Relaxed structures from a DFT study of CoCp(CO)2 adsorbed on fluorinated rutile TiO2(110), with 5.2 terminal F and 5.2 bridging F per nm²

They can include metastable forms and reference structures, such as a clean host or a free molecule. Learned potentials proposed many of the starting structures, and made any amorphous part.

A slab (C7CoF12H17O74Ti36), relaxed in r2SCAN+rVV10 with the first 54 atoms held:
147
Lattice="10.9719 0 0 3.3121 10.4601 0 0 0 32" pbc="T T F"
H 0.694 0.504 5
H 3.074 2.247 5
H 5.455 3.991 5
H 7.835 5.734 5
H 10.216 7.477 5
H 12.597 9.221 5
H 6.2 1.511 5.433
O 2.484 1.582 5.391
O 4.865 3.325 5.391
H 8.581 3.255 5.433
H 10.962 4.998 5.433
O 7.245 5.068 5.391
H 2.371 6.741 5.433
O 9.626 6.812 5.391
H 4.751 8.485 5.433
O 12.007 8.555 5.391
H 7.132 10.228 5.433
O 3.415 10.299 5.391
O 6.676 0.872 6.001
O 9.057 2.615 6.001
O 11.438 4.358 6.001
O 2.846 6.102 6.001
O 5.227 7.845 6.001
O 7.608 9.588 6.001
Ti 0 0 7.27
Ti 5.486 0 7.27
O 9.032 0.152 7.27
O 4.321 1.591 7.27
Ti 2.381 1.743 7.27
Ti 7.867 1.743 7.27
O 11.413 1.895 7.27
O 6.701 3.335 7.27
Ti 4.761 3.487 7.27
Ti 10.247 3.487 7.27
O 2.821 3.639 7.27
O 9.082 5.078 7.27
Ti 1.656 5.23 7.27
Ti 7.142 5.23 7.27
O 5.202 5.382 7.27
O 11.463 6.821 7.27
Ti 4.037 6.973 7.27
Ti 9.523 6.973 7.27
O 7.583 7.125 7.27
O 2.871 8.565 7.27
Ti 6.417 8.717 7.27
Ti 11.903 8.717 7.27
O 9.963 8.869 7.27
O 5.252 10.308 7.27
O 6.676 0.872 8.538
O 9.057 2.615 8.538
O 11.438 4.358 8.538
O 2.846 6.102 8.538
O 5.227 7.845 8.538
O 7.608 9.588 8.538
O 2.397 1.736 9.303
O 4.781 3.479 9.303
O 7.159 5.222 9.304
O 9.546 6.966 9.303
O 11.921 8.71 9.3
O 3.331 10.45 9.299
O 8.621 0.723 10.542
Ti 6.691 0.865 10.472
O 4.76 1.004 10.548
O 11.002 2.468 10.539
Ti 9.071 2.61 10.471
O 2.411 4.213 10.542
Ti 11.453 4.349 10.468
O 9.521 4.492 10.549
O 4.791 5.956 10.541
Ti 2.859 6.1 10.465
O 11.902 6.235 10.546
O 7.175 7.699 10.538
Ti 5.245 7.839 10.469
Ti 10.735 7.841 10.524
O 3.311 7.98 10.547
O 9.556 9.442 10.542
Ti 7.622 9.584 10.47
Ti 13.158 9.616 10.544
Ti 1.261 0.904 10.579
Ti 3.626 2.636 10.591
O 7.142 2.748 10.55
Ti 5.994 4.371 10.562
Ti 8.358 6.1 10.61
O 5.692 9.722 10.55
O 0.008 -0.001 11.84
O 2.4 1.733 11.844
O 4.777 3.479 11.844
O 7.161 5.224 11.842
O 9.536 6.972 11.842
O 11.928 8.697 11.844
O 6.684 0.868 12.528
O 9.071 2.608 12.527
O 11.448 4.348 12.522
O 2.861 6.093 12.518
O 5.251 7.838 12.521
O 7.626 9.581 12.53
Ti 7.913 1.688 13.706
Ti 10.288 3.432 13.707
Ti 1.704 5.172 13.681
Ti 4.088 6.926 13.686
Ti 6.473 8.664 13.709
Ti 8.836 10.424 13.709
O 9.014 0.16 13.783
O 4.354 1.557 13.828
O 11.416 1.921 13.789
O 6.733 3.303 13.825
O 2.814 3.654 13.795
O 9.116 5.048 13.823
O 5.2 5.4 13.793
O 11.487 6.779 13.807
O 7.575 7.142 13.795
O 2.923 8.538 13.793
Ti 11.936 8.672 13.764
O 9.976 8.891 13.805
O 5.279 10.275 13.827
Ti 2.414 1.705 13.922
Ti 4.805 3.449 13.905
Ti 7.182 5.185 13.919
Ti 9.562 6.936 13.877
Ti 3.355 10.413 13.851
F 6.7 0.857 15.045
F 9.077 2.596 15.038
F 11.459 4.358 15.038
F 2.856 6.101 15.034
F 5.237 7.826 15.033
F 7.628 9.573 15.041
F 12.002 8.659 15.642
F 10.908 0.064 15.65
F 2.371 1.761 15.691
F 4.738 3.526 15.677
F 7.137 5.256 15.687
F 9.502 7.01 15.669
H 11.417 6.153 16.583
C 11.727 6.552 17.533
C 3.506 8.775 17.528
O 4.627 8.934 17.594
H 2.844 5.82 17.734
Co 12.736 8.453 17.713
C 12.221 10.166 17.79
O 8.589 0.791 17.861
C 13.001 6.411 18.125
H 9.992 7.813 18.085
C 10.985 7.461 18.315
C 13.004 7.145 19.377
C 11.771 7.791 19.488
H 2.861 7.216 20.063
H 11.468 8.458 20.281

A slab (C7CoF12H17O74Ti36, net moment 2 μB), relaxed in r2SCAN+rVV10 with the first 54 atoms held:
147
Lattice="10.9719 0 0 3.3121 10.4601 0 0 0 32" pbc="T T F"
H 0.694 0.504 5
H 3.074 2.247 5
H 5.455 3.991 5
H 7.835 5.734 5
H 10.216 7.477 5
H 12.597 9.221 5
H 6.2 1.511 5.433
O 2.484 1.582 5.391
O 4.865 3.325 5.391
H 8.581 3.255 5.433
H 10.962 4.998 5.433
O 7.245 5.068 5.391
H 2.371 6.741 5.433
O 9.626 6.812 5.391
H 4.751 8.485 5.433
O 12.007 8.555 5.391
H 7.132 10.228 5.433
O 3.415 10.299 5.391
O 6.676 0.872 6.001
O 9.057 2.615 6.001
O 11.438 4.358 6.001
O 2.846 6.102 6.001
O 5.227 7.845 6.001
O 7.608 9.588 6.001
Ti 0 0 7.27
Ti 5.486 0 7.27
O 9.032 0.152 7.27
O 4.321 1.591 7.27
Ti 2.381 1.743 7.27
Ti 7.867 1.743 7.27
O 11.413 1.895 7.27
O 6.701 3.335 7.27
Ti 4.761 3.487 7.27
Ti 10.247 3.487 7.27
O 2.821 3.639 7.27
O 9.082 5.078 7.27
Ti 1.656 5.23 7.27
Ti 7.142 5.23 7.27
O 5.202 5.382 7.27
O 11.463 6.821 7.27
Ti 4.037 6.973 7.27
Ti 9.523 6.973 7.27
O 7.583 7.125 7.27
O 2.871 8.565 7.27
Ti 6.417 8.717 7.27
Ti 11.903 8.717 7.27
O 9.963 8.869 7.27
O 5.252 10.308 7.27
O 6.676 0.872 8.538
O 9.057 2.615 8.538
O 11.438 4.358 8.538
O 2.846 6.102 8.538
O 5.227 7.845 8.538
O 7.608 9.588 8.538
O 2.4 1.735 9.302
O 4.78 3.478 9.301
O 7.16 5.224 9.301
O 9.541 6.968 9.301
O 11.921 8.711 9.303
O 3.333 10.454 9.302
O 8.62 0.725 10.542
Ti 6.685 0.863 10.462
O 4.758 1.002 10.547
O 11.002 2.468 10.543
Ti 9.067 2.604 10.469
O 7.14 2.746 10.548
O 2.409 4.21 10.543
Ti 11.443 4.348 10.471
O 9.52 4.49 10.548
O 4.788 5.953 10.541
Ti 2.851 6.087 10.47
O 11.9 6.233 10.549
O 7.169 7.698 10.546
Ti 5.229 7.832 10.463
O 3.308 7.975 10.547
O 9.55 9.441 10.544
Ti 7.614 9.577 10.461
Ti 1.163 0.831 10.568
Ti 3.547 2.576 10.571
Ti 5.929 4.322 10.572
Ti 8.307 6.065 10.572
Ti 10.693 7.813 10.565
Ti 13.069 9.551 10.587
O 5.689 9.718 10.55
O 2.404 1.733 11.847
O 4.778 3.477 11.844
O 7.158 5.223 11.84
O 9.542 6.966 11.842
O 11.922 8.711 11.846
O 3.33 10.452 11.844
O 6.693 0.872 12.519
O 9.078 2.614 12.525
O 11.451 4.356 12.529
O 2.856 6.094 12.531
O 5.223 7.831 12.522
O 7.618 9.587 12.525
Ti 7.928 1.706 13.7
Ti 10.304 3.434 13.714
Ti 1.696 5.175 13.713
Ti 4.067 6.907 13.713
Ti 6.449 8.652 13.659
Ti 8.861 10.413 13.665
O 9.032 0.176 13.786
O 4.362 1.552 13.828
O 11.418 1.918 13.797
O 6.737 3.302 13.815
O 2.816 3.652 13.803
O 9.116 5.051 13.827
O 5.192 5.399 13.791
O 11.498 6.795 13.828
O 7.576 7.146 13.775
O 2.901 8.532 13.839
O 9.957 8.895 13.773
O 5.287 10.267 13.814
Ti 2.424 1.694 13.876
Ti 4.798 3.449 13.874
Ti 7.184 5.185 13.885
Ti 9.562 6.928 13.863
Ti 11.94 8.678 13.901
Ti 3.349 10.417 13.89
F 6.702 0.848 15.03
F 9.073 2.603 15.039
F 11.454 4.35 15.046
F 2.864 6.089 15.047
F 5.264 7.831 15.038
F 7.611 9.551 15.067
F 10.973 0.046 15.668
F 2.402 1.719 15.675
F 4.768 3.493 15.665
F 7.112 5.278 15.661
F 9.501 7.064 15.651
F 11.849 8.789 15.678
H 4.904 1.44 16.425
C 4.874 0.866 17.335
H 10.038 10.085 17.283
C 5.537 9.103 17.502
Co 7.298 9.386 17.507
C 7.756 7.658 17.626
O 4.435 8.905 17.673
C 9.124 10.375 17.782
O 7.997 6.601 17.951
H 2.891 1.461 18.126
C 3.788 0.871 18.245
C 8.652 9.856 19.051
C 7.418 10.452 19.345
H 9.156 9.107 19.643
H 6.792 10.25 20.2
